At the PBE+D3(BJ) level, BiSbSe2Br2 [P21/m] shows a mean distance from the Br site to its 2 nearest neighbours of 3.023 Å.
At the DFT-PBEsol level, PdPtBr4 [Pc, monoclinic] shows a mean distance from the Br site to its 2 nearest neighbours of 2.439 Å.
At the r2SCAN+D3(BJ) level, bismuth monobromide [C2/m, monoclinic] shows a mean distance from the Br site to its 2 nearest neighbours of 2.919 Å.